Calculations on the reaction CH3CH2CH2* → CH3CH2CH* + H* on Si/Ti-terminated C54-TiSi2(131) (axes a < b < c) with r2SCAN+rVV10//rev-vdW-DF2 (remark: not checked against measurements) yield a surface reaction energy ΔE, each adsorbate in its own cell of -0.03 eV.
With r²SCAN, we obtain for the 96 O atoms in InGaZnO₄ in the amorphous state (defect-free, quenched sample 1) (remark: such values missed their lab check; a learned potential made the glass) an average magnitude of the ¹⁷O quadrupole coupling constant C_Q over all O atoms of 3.85 MHz, a mean oxygen-17 quadrupolar coupling magnitude C_Q for the 54 atoms with 3 metal nearest neighbours of 4.83 MHz and a mean oxygen-17 quadrupolar coupling magnitude C_Q for the 42 atoms with 4 metal nearest neighbours of 2.60 MHz.